{"compound": "amorphous InGaZnO4 (cooled at 270 K/ps)", "system": "In atom (bonded to 6 O; 3.83 Å from the defect) at an O vacancy holding one H (charge -1; as H on metal; the missing O was bonded to 2 In and 1 Ga; nearest metals Zn at 1.7 Å, In at 2.0 Å, In at 2.5 Å, Zn at 3.0 Å and Ga at 3.5 Å)", "method": "r²SCAN", "remark": "such values missed their lab check, which had only other elements; a learned potential made the glass; it may ionize in a larger cell; metals trap two of the electrons, and in HSE06 such forms are almost never as stable as charge +1", "quadrupole coupling C_Q of ¹¹⁵In [MHz]": 260, "field-gradient asymmetry η": 0.26}